| Compound | Symmetry | System | Theory | Remark | Result |
|---|---|---|---|---|---|
| a-Si$_3$N$_4$ surface bearing 4.3 NH$_2$ groups and 4.3 NH groups per nm² | - | imidazole adsorbed, 1.16 nm² cell, gas at 10 Pa | transition-state theory on optB88-vdW//r2SCAN+rVV10 | not checked against measurements; one patch of a glass that a learned potential made; the slab has a lower form | log10 of the equilibrium fractional coverage of the molecular (non-dissociated) precursor state at 250 °C, ignoring its reactions -4.2 |
| α-cristobalite SiO2(101) with 4.9 F per nm², after replacing 3.7 O per nm² by 2 F each | - | 1.63 nm² cell | r2SCAN+rVV10 | - | vacuum-level shift ΔE$_{vac}$ from the unmodified surface, with the slab-interior potential as reference 0.13 eV |
| amorphous oxide with a metal composition of In:Ga:Zn = 2:1:3 | - | Zn atom (bonded to 5 O; 3.11 Å from the defect) at an O vacancy (charge 0; the missing O was bonded to 1 In and 2 Zn; nearest metals In at 1.2 Å, Zn at 2.3 Å, Zn at 2.4 Å, In at 3.0 Å and Zn at 3.1 Å) | LAK on r2SCAN geometries | such values missed their lab check; a learned potential made the glass; includes a lasting rearrangement of the glass | QCC C_Q for Zn-67 -15.1 MHz |
| Si | - | Au$_{\mathrm{Si}}$–C$_{\mathrm{Si}}$ center, charge 0, spin 1/2, about Cs symmetry, nucleus: Si with 3 Si at 2.35 Å and 1 Au at 2.52 Å, with the most spin | r2SCAN on HSE06 geometries | - | spin-up minus spin-down electron count in the atom's Voronoi cell 0.267 electrons |
| gas-phase reaction LaCp2(NHMe) → LaCp2 + NHMe | - | - | PBE0-D3(BJ) | - | La-N bond length to the leaving ligand in the reactant 2.260 angstrom; overall Wiberg-Mayer bond order between the leaving ligand and the rest of the complex 1.07; relaxed force constant of the breaking bond 185 N/m; Q$_{Bader}$(L), L = leaving ligand, reactant geometry -0.64 e; electronic bond dissociation energy without fragment relaxation 361 kJ mol⁻¹ |
| amorphous oxide with a metal composition of In:Ga:Zn = 2:1:2 | - | O atom (bonded to 1 Ga and 3 Zn; 1.88 Å from the defect) at an O vacancy holding one H (charge -1; as H on metal; the missing O was bonded to 2 In and 2 Zn; nearest metals Zn at 2.0 Å, In at 2.1 Å, In at 2.3 Å, Zn at 2.4 Å and Ga at 2.7 Å) | LAK on r2SCAN geometries | such values missed their lab check; a learned potential made the glass; it may ionize in a larger cell; metals trap two of the electrons, and in HSE06 such forms are almost never as stable as charge +1 | oxygen-17 quadrupolar coupling C_Q -2.05 MHz |
| AlF$_3$ (amorphous) | - | reaction Al* + F* + Al(CH3)3(g) → Al(CH3)* + AlF(CH3)2(g) at a top Al atom (originally bonded to 5 F), 1.39 nm² cell | rev-vdW-DF2//r2SCAN+rVV10 | not checked against measurements; one site of one small amorphous model | reaction energy for uptake of the ligand -0.29 eV |
| amorphous InGaZnO4 | - | O atom (bonded to 1 Ga and 2 Zn; 2.77 Å from the defect) at an O vacancy holding one H (charge +1; as H on metal; the missing O was bonded to 1 Ga and 2 Zn; nearest metals Zn at 1.8 Å, Zn at 2.6 Å, Ga at 3.5 Å, Zn at 3.6 Å and Zn at 3.6 Å) | DFT (r2SCAN) | such values missed their lab check; a learned potential made the glass; includes a lasting rearrangement of the glass | oxygen-17 quadrupolar coupling C_Q 4.05 MHz; quadrupole asymmetry parameter η 0.88 |
| CH$_3$NC(CH$_3$)NCH$_2$ adsorbed on the Ni/Si termination of NiSi(111) | - | - | r2SCAN+rVV10//rev-vdW-DF2 | the same calculation in rev-vdW-DF2 missed its lab check on binding energies | harmonic ΔG$_{ads}$ at 200 °C, 10 Pa -2.05 eV; harmonic ΔG$_{ads}$ at 300 °C, 10 Pa -1.73 eV; harmonic ΔG$_{ads}$ at 400 °C, 10 Pa -1.42 eV |
| ZrF$_4$ | P2$_1$/c | - | r2SCAN+rVV10//rev-vdW-DF2 | not checked against measurements | formation free energy at 200 °C including harmonic vibrational contributions, with solid Zr and F$_2$ gas at 1 bar as reference states -3.753 eV atom⁻¹; formation free energy at 300 °C including harmonic vibrational contributions, with solid Zr and F$_2$ gas at 1 bar as reference states -3.686 eV atom⁻¹; formation free energy at 400 °C including harmonic vibrational contributions, with solid Zr and F$_2$ gas at 1 bar as reference states -3.619 eV atom⁻¹ |
| c-BN | - | point defect Li$_{\mathrm{i}}$, charge +1, no free-carrier scattering, 1e20 defects/cm³ | PBEsol (partly with r2SCAN force constants) + T-matrix and Boltzmann transport | the same calculation in r2SCAN missed its lab check on dopants that give free carriers; the defect's scattering is probably a little low | lattice thermal conductivity (T = 300 K, boundary mean free path Λ$_b$ = 20 nm) 61.5 W/m·K; lattice thermal conductivity (T = 300 K, boundary mean free path Λ$_b$ = 100 nm) 174 W/m·K; lattice thermal conductivity (T = 300 K, boundary mean free path Λ$_b$ = 1000 nm) 404 W/m·K |
| single NbOCl$_2$ sheet adopting the NbOI$_2$ crystal structure | - | at +2% strain along the halogen-bridged axis with the other axis held, relaxed from a polar start | DFT (LDA) | the same calculation in r2SCAN+rVV10 missed its lab check | polar displacement of the metals along the metal-oxygen chain axis 0.056 Å |